DFT results

formula  space group  case  functional  remark  result
VRu2Si  #225  under 7.5 GPa  DFT (r2SCAN)  not the ground state  lattice constant a 5.849 Å; density 9.333 g/cm³; mean distance to the nearest neighbour 2.533 Å; shortest distance from V to its first shell of neighbours 2.533 Å; longest distance from V to its first shell of neighbours 2.533 Å; change in volume -2.519 %
Sn5GeSe6  #12  -  DFT (r2SCAN)  -  lattice constant a 7.311 Å; lattice constant b 12.62 Å; lattice constant c 7.293 Å; density 5.963 g/cm³; mean distance to the nearest neighbour 2.914 Å; β of the conventional cell 109.4 °